* ScRu$_2$Sb(111) slab (#225): r2SCAN+rVV10 surface energy γ 2.6 J m⁻²